Compound, Space group, Case, experiment, Method, Remark, Result
GeSn2Zn3O6, P4mm, -, -, r2SCAN+rVV10, -, theoretical density 5.696 g/cm^3; mean distance to the closest neighbouring atom 2.038 angstrom; a-axis lattice constant 3.813 angstrom; c lattice constant 12.08 angstrom; mean bond length between the Ge site and its 4 nearest neighbours 2.111 angstrom
Ga2Cd2O5, R3m, -, -, MACE-MPA-0 (machine-learned potential), -, lowest ω_opt(Γ) (< 0 if imaginary) 38.40 cm⁻¹
Cd2Ba, Imma, -, -, MACE-MPA-0 (machine-learned potential), -, heat of formation -0.3 eV atom⁻¹
R-niobium pentoxide, -, under biaxial strain of -1% in the (010) plane, unstrained Nb2O5 (phase not stated): band gap 3.4 eV (approximate), DFT-HSE06, -, computed electronic band gap 3.7 eV
Bi2Se2Te, I4/mmm, -, -, AM05, -, density of states within about 0.2 eV of the Fermi energy 0.353 states/eV per atom
CeLuK2F8, P4/mmm, -, -, DFT-PBEsol, -, theoretical density 4.878 g/cm^3; mean distance to the closest neighbouring atom 2.382 angstrom; a-axis lattice constant 3.879 angstrom; c lattice constant 24.68 angstrom; mean bond length between the Ce site and its 8 nearest neighbours 2.366 angstrom
ordered MgPt2Al0.5Ga1.5, C2, -, -, DFT-PBEsol, -, volume 17 Å³ per atom
ScGe2SbTe5, P3m1, -, -, DFT (LDA), doubtful, effective mass of electrons 0.20 m_0